DFT results

- cubic Mo$_6$PtGa [Pm-3, no. 200], neutral platinum vacancy ($\mathrm{V_{Pt}}$), 32-atom cell: optB88-vdW mean density of states in a window of roughly ±0.4 eV centred on E$_F$ 0.783 states/eV per atom
- tetragonal Pb$_3$S$_2$Se [P4/mmm, no. 123], neutral selenium vacancy ($\mathrm{V_{Se}}$), 24-atom cell: DD-r²SCANH theoretical largest E$_g$ near the Fermi energy 0.436 eV, theoretical electronic gap between occupied and empty levels 0.436 eV
- monoclinic TaMoS$_2$Se$_2$ [P2/m, no. 10]: r²SCAN+SOC (remark: doubtful: it includes the strain energy of another functional's geometry) formation energy per atom -0.95 eV/atom
- tetragonal SrCa$_2$Au [P4/mmm, no. 123], lithium-for-gold substitution ($\mathrm{Li_{Au}}$), 1 in 8: HSE06 mean density of states in a window of roughly ±0.4 eV centred on E$_F$ 0.763 states/eV per atom
- monoclinic BaCaCuO$_3$ [C2/m, no. 12]: SevenNet-l3i5 (machine-learned potential) bulk modulus 90 GPa
- trigonal NaLiTiF$_6$ [P312, no. 149]: PBEsol ρ 3.073 g/cm³, average nearest-neighbor distance 1.944 Å, unit cell dimension a 5.128 Å, cell length c 4.552 Å, mean separation ⟨d⟩ between lithium and its 6 closest neighbors 2.085 Å, mean separation ⟨d⟩ between sodium and its 6 closest neighbors 2.239 Å
- orthorhombic Ni$_2$InSn$_2$ [Pmmn, no. 59]: PBEsol bulk modulus 105 GPa
- monoclinic Ca$_4$IrCu(001) [C2/c, no. 15], 8.0 Å film: vdW-DF3-opt1 work function Φ 2.81 eV
- CaNiCN, (100) film, about 9 Å thick (on the ordered crystal's own axes), with Pb for the outermost Ca: LDA work function Φ 4.08 eV
- monoclinic ordered In$_{0.25}$Al$_{0.75}$P$_{0.5}$As$_{0.5}$(010) [Cm, no. 8], 4.0 Å film: LDA conduction band minimum below the vacuum level 3.85 eV
- tetragonal NiCu$_5$Al$_2$ [P4/mmm, no. 123], neutral copper antisite on the aluminum site ($\mathrm{Cu_{Al}}$) (next to 8 Cu and 4 Ni), 32-atom cell: r²SCAN+rVV10 mean density of states in a window of roughly ±0.4 eV centred on E$_F$ 0.362 states/eV per atom
- orthorhombic LaCo$_2$Zn$_5$(010) [Immm, no. 71], 7.2 Å film: SevenNet-l3i5 (machine-learned potential) γ$_{surf}$ 0.95 J/m2